DFT-r2SCAN gives monoclinic In2Co2Y2C in #12 (remark: metallic, and in good metals electrons carry most of the heat) a bulk over shear modulus of 2.65, a longitudinal sound speed of 4.33 km/s, a transverse sound speed of 2.17 km/s, a mean sound speed of 2.44 km/s, a Debye temperature of 272 K and a minimum lattice thermal conductivity of 0.68 W/(m K).
DFT-r2SCAN gives orthorhombic Ga3IrSc4 in #25 (remark: metallic, and in good metals electrons carry most of the heat) a bulk over shear modulus of 2.13, a longitudinal sound speed of 4.82 km/s, a transverse sound speed of 2.59 km/s, a mean sound speed of 2.89 km/s, a Debye temperature of 323 K and a minimum lattice thermal conductivity of 0.78 W/(m K).
DFT-r2SCAN gives hexagonal AlCu in #187 (remark: metallic, and in good metals electrons carry most of the heat) a bulk over shear modulus of 2.06, a longitudinal sound speed of 6.06 km/s, a transverse sound speed of 3.29 km/s, a mean sound speed of 3.67 km/s, a Debye temperature of 461 K and a minimum lattice thermal conductivity of 1.3 W/(m K).
DFT-r2SCAN gives cubic RhRuScSi in #216 (remark: metallic, and in good metals electrons carry most of the heat) a bulk over shear modulus of 1.96, a longitudinal sound speed of 6.61 km/s, a transverse sound speed of 3.65 km/s, a mean sound speed of 4.06 km/s, a Debye temperature of 501 K and a minimum lattice thermal conductivity of 1.3 W/(m K).
r²SCAN+rVV10 gives monoclinic InKP in #12 a bulk over shear modulus of 3.08, a longitudinal sound speed of 3.61 km/s, a transverse sound speed of 1.72 km/s, a mean sound speed of 1.93 km/s, a Debye temperature of 188 K and a minimum lattice thermal conductivity of 0.42 W/(m K).
r²SCAN+rVV10 gives orthorhombic Y4SiTe3 in #65 (remark: metallic, and in good metals electrons carry most of the heat) a bulk over shear modulus of 1.66, a longitudinal sound speed of 4.60 km/s, a transverse sound speed of 2.66 km/s, a mean sound speed of 2.95 km/s, a Debye temperature of 289 K and a minimum lattice thermal conductivity of 0.60 W/(m K).
DFT-r2SCAN predicts that monoclinic SnPtSb in #10 (remark: metallic, and in good metals electrons carry most of the heat) has a bulk over shear modulus of 2.85, a longitudinal sound speed of 3.83 km/s, a transverse sound speed of 1.88 km/s, a mean sound speed of 2.11 km/s, a Debye temperature of 218 K and a minimum lattice thermal conductivity of 0.51 W/(m K).
r²SCAN+U predicts that rhombohedral VCrSc2O6 in #146 has a bulk over shear modulus of 2.67, a longitudinal sound speed of 8.26 km/s, a transverse sound speed of 4.13 km/s, a mean sound speed of 4.63 km/s, a Debye temperature of 626 K and a minimum lattice thermal conductivity of 1.9 W/(m K).
DFT-r2SCAN predicts that hexagonal AlAuS2 in #194 has a bulk over shear modulus of 2.61, a longitudinal sound speed of 4.64 km/s, a transverse sound speed of 2.34 km/s, a mean sound speed of 2.62 km/s, a Debye temperature of 291 K and a minimum lattice thermal conductivity of 0.72 W/(m K).
r²SCAN+rVV10 predicts that monoclinic C14H14N4O4Zn in #9 has a bulk over shear modulus of 3.58, a longitudinal sound speed of 3.56 km/s, a transverse sound speed of 1.61 km/s, a mean sound speed of 1.81 km/s, a Debye temperature of 249 K and a minimum lattice thermal conductivity of 0.81 W/(m K).
DFT-r2SCAN gives monoclinic Be2RbF5 in #5 a bulk over shear modulus of 1.36, a longitudinal sound speed of 3.72 km/s, a transverse sound speed of 2.27 km/s, a mean sound speed of 2.50 km/s, a Debye temperature of 309 K and a minimum lattice thermal conductivity of 0.79 W/(m K).
DFT-r2SCAN predicts that hexagonal GaPt2Si2 in #194 (remark: metallic, and in good metals electrons carry most of the heat) has a bulk over shear modulus of 3.18, a longitudinal sound speed of 4.72 km/s, a transverse sound speed of 2.22 km/s, a mean sound speed of 2.50 km/s, a Debye temperature of 294 K and a minimum lattice thermal conductivity of 0.79 W/(m K).